{"formula": "double perovskite La2MgGeO6", "case": "lanthanum-site barium, 1-in-6 replacement", "xc": "mTASK", "net spin moment of the cell [μB]": 1, "largest spin moment on one atom [μB]": 0.184}
{"formula": "SnCoTcTi", "sg": "F-43m", "xc": "r2SCAN-L", "density of states within about 0.2 eV of the Fermi level [states/eV per atom]": 0.221, "mean Fermi velocity [10⁵ m/s]": 1.685}
{"formula": "PtCoSr3O6", "sg": "R-3c", "case": "cobalt-site indium, 1-in-4 replacement", "xc": "WC", "net spin moment of the cell [μB]": 8, "largest spin moment on one atom [μB]": 2.362}
{"formula": "In2ZnPt9", "sg": "P4/mmm", "xc": "HSE06", "density of states within about 0.4 eV of the Fermi level [states/eV per atom]": 0.556}